compound	space group	system	theory	result	lab value
Na3VH6	P21/c	(101) surface	r²SCAN+rVV10	valence band maximum below the vacuum level 3.5 eV	-
triclinic FeP3N6	P1, no. 1	-	r²SCAN+rVV10	net spin moment 0.0 Bohr magnetons per atom	-
rhombohedral CrRuTcO6	R3, no. 146	-	r²SCAN+U	shear modulus 90 GPa; Young's modulus E 228 GPa	-
tetragonal Lu2BeO4	I-42d, no. 122	-	r2SCAN meta-GGA	bulk elastic modulus 169 GPa	-
hexagonal LaCoNiIr3(11-22) slab	P-6m2, no. 187	-	r2SCAN meta-GGA	surface energy 2.2 J m-2	-
tetragonal Mn3NiCu2	P42/mmc, no. 131	-	r2SCAN meta-GGA	site magnetic moment (max.) 3.63 μB; magnetization 0.00 T; absolute DOS spin polarization at E_F 0.00 %; energetic preference for ferromagnetism over the lowest-lying alternative ordering -270 meV per magnetic atom	-
tetragonal CsNa5Te3	P42/mnm, no. 136	-	HSEsol	calculated bandgap energy 2.3 eV	-
rhombohedral Mg5V3O8	R-3m, no. 166	-	r²SCAN+U	calculated bandgap energy 2.4 eV	-
monoclinic Sr3ZrSe5	C2/m, no. 12	-	r2SCAN meta-GGA	net spin moment 0.0 Bohr magnetons per atom	-
WO3	P31c	-	r²SCAN+rVV10	E_form -2.3 eV/atom	WO3 (P21/c): formation enthalpy = -200 kcal/mol
tetragonal BeSn2N2	P-4m2, no. 115	-	r²SCAN+rVV10	E_form 0.2 eV/atom	-
monoclinic CaMgCoSnS4	P21/m, no. 11	-	r2SCAN meta-GGA	E_form -1.2 eV/atom	-